First-principles data

Within hybrid DFT (HSE06), Se substituting for I (site 2 of 2) in K2ScTlI6 (space group R3) (1 in 24) is found to have a unit-cell parameter a of 8.509 Å, a unit-cell parameter c of 21.86 Å, a ⟨d_NN⟩ at the dopant site of 2.621 Å and a relative change in volume per atom of -0.903 %. Ar_i^0 in Sc3ZnO (space group Pm-3m) (40-atom host supercell) was studied in DFT (PBEsol), where its DOS within ~0.4 eV of E_F equals 0.519 states/eV per atom. Within PET-OMat-S+D3(BJ) (machine-learned potential), Ga_Se in AgSe2NbO7 (space group Cmcm) (site fraction 1/8) is found to have a substitution energy E_sub of -0.93 eV. Ta_Pt^0 (next to 9 Pt and 3 Ta) in TaPt7 (space group C2/m) (32-atom host supercell) was studied in DFT (r2SCAN), where its average outward displacement of the defect's nearest neighbors equals -0.011 Å and its largest host-atom relaxation distance equals 0.166 Å. S_P (6-fold site) in KZn4P3 (space group R-3m) (site fraction 1/12) was studied in DFT (r2SCAN), where its substitution energy E_sub equals -0.12 eV. Cd_Hg in MgHgTe2 (space group Pmn21) (site fraction 1/8) was studied in DFT-LDA (remark: doubtful: it includes the strain energy of another functional's geometry), where its substitution energy E_sub equals -0.47 eV. A sheet of CdI2-type CaI2 (space group P-3m1) (number of layers: 2) was studied in r2SCAN+D3(BJ)-ATM, where its theoretical E_g equals 4.28 eV. In experiments on bulk CaI2 (P-3m1), the band gap is 6.0 eV. Within DFT-LDA, a CaIn2SnBi2(1 1 0) slab (space group Pmc21) (slab thickness = 8.6 Å) is found to have a work function of 3.78 eV.